bare GaN(10-10), surface Ga atom (bonded to 3 N, and to C of the adsorbate; 0.1 Å above the adsorbate-free surface's top heavy atom) beside reacted AlMe2(OiPr) (split into C4H10AlO (on Ga and N) and CH3 (on Ga)), coverage 1.01 per nm²
functional: r2SCAN+rVV10
remark: other products may be lower
shortest Ga–N bond length: 1.97 Å
distance from Ga to its farthest bonded N neighbor: 1.99 Å
distance from surface Ga to the bonded C atom of the adsorbate: 1.97 Å